Formula, Symmetry, System, Functional, Remark, Result
Sr₂MgTeO₆, No. 12, "Cl-on-O substitution (ClO) (5-fold site), site fraction 1/24", GGA-PBEsol, -, substitution energy 3.70 eV
Sr₂PtAuN, No. 123, "neutral Au vacancy (VAu), 30-site supercell, all Δμ = 0 relative to the elemental phases", GGA-PBEsol, -, formation energy 1.05 eV
InGaAl₅P₇, No. 160, "neutral P on the Al site (PAl) (site 3 of 5), 42-atom simulation cell", GGA-PBEsol, -, mean outward shift of the defect site's first shell of neighbours 0.011 Å; largest shift of a host atom 0.049 Å
NbFeNi2, I4/mmm, -, optB86b-vdW, -, magnetic moment 0.42 μB per atom
RhCo₂Pt, No. 123, "neutral H in an interstitial position (Hᵢ), 32-atom simulation cell", r2SCAN meta-GGA, -, density of states within about 0.4 eV of the Fermi level 0.803 states/eV per atom; spin polarisation near the Fermi level -54.09 %; net spin moment of the cell 43.52 μB; largest spin moment on one atom 2.193 μB
YRu2Ga2B, P4/mmm, "Pt substituting for Ru, 1 in 8", r2SCAN meta-GGA, -, substitution energy -0.06 eV
MnPt8, I4/mmm, -, BEEF-vdW, -, density of states within about 0.4 eV of the Fermi level 1.120 states/eV per atom; spin polarisation near the Fermi level 21.32 %; largest spin moment on one atom 3.699 μB
Ga₆P₄AsSb, No. 6, "neutral Sb on the Ga site (SbGa) (site 1 of 6), 24-site supercell, all Δμ = 0 relative to the elemental phases", GGA-PBEsol, doubtful, formation energy 2.40 eV
Ti₂Nb₃CN₄, No. 187, -, GGA-PBEsol, -, density of states within about 0.4 eV of the Fermi level 0.483 states/eV per atom
NaTl₂AlF₆, No. 225, "(110) surface, 11.7 Å thick layer", GGA-PBEsol, -, ionization energy 6.83 eV
B11 TiAg, P4/nmm, "Ni substituting for Ag, 6.25% Ni", r2SCAN meta-GGA, -, density of states within about 0.4 eV of the Fermi level 0.500 states/eV per atom
Ni₂Zr₃Ge₄, No. 12, "(010) surface, 6.0 Å thick layer", GGA-PBEsol, -, density of states within about 0.2 eV of the Fermi level 0.694 states/eV per atom